| formula | space group | case | method | remark | net spin moment [μB/atom] |
|---|---|---|---|---|---|
| Ba₂CaRuO₆ | Fm3̄m, cubic | (110) facet, d_slab = 8.8 Å | vdW-DF2 | not the ground state | 0.20 |